When monoclinic PdCoNiAuIn6 (space group Pm) ((001) in-plane biaxial strain of -3%) is calculated with DFT (LDA), the density of electronic states g(E) within roughly 0.2 eV on either side of the Fermi level is 0.374 states/eV per atom.

We ran r²SCAN+SOC on tetragonal Nb2VW3 (space group P4/mmm) and found that its density of electronic states g(E) within roughly 0.2 eV on either side of the Fermi level is 0.690 states/eV per atom.

We ran DFT-r2SCAN on tetragonal PrRhSi (space group P4/nmm) (remark: doubtful: the cell isn't fully relaxed) and found that its density of electronic states g(E) within roughly 0.2 eV on either side of the Fermi level is 0.925 states/eV per atom, its spin polarisation near the Fermi level is 52.95 % and its max. atomic spin moment ms is 2.107 μ_B.

When orthorhombic VRhCoIr (space group Pmmm) ((001) in-plane biaxial strain of -1.6%) is calculated with DFT-PBEsol, the density of electronic states g(E) within roughly 0.2 eV on either side of the Fermi level is 0.617 states/eV per atom, the avg. Fermi velocity vF is 4.147 10⁵ m/s, the strain energy is 11.37 meV/atom and the mean in-plane normal stress in the tension-positive convention is -9.217 GPa.

We ran DFT-PBEsol on tetragonal RhPt5Al4 (space group P4/mmm) (remark: doubtful) and found that its density of electronic states g(E) within roughly 0.2 eV on either side of the Fermi level is 0.656 states/eV per atom.

When cubic Fe3IrN (space group Pm-3m) is calculated with optB88-vdW, the density of electronic states g(E) within roughly 0.2 eV on either side of the Fermi level is 1.028 states/eV per atom, the spin polarisation near the Fermi level is -18.98 % and the max. atomic spin moment ms is 2.210 μ_B.

We ran DFT (LDA) on monoclinic Ni3Te4 (space group C2/m) (using the Sn3Te4 cell parameters) and found that its density of electronic states g(E) within roughly 0.2 eV on either side of the Fermi level is 0.746 states/eV per atom.

We ran DFT (LDA) on β′-TaRu ((100) in-plane biaxial strain of -1%) and found that its density of electronic states g(E) within roughly 0.2 eV on either side of the Fermi level is 0.986 states/eV per atom, its avg. Fermi velocity vF is 5.018 10⁵ m/s, its strain energy is 3.597 meV/atom and its mean in-plane normal stress in the tension-positive convention is -3.533 GPa.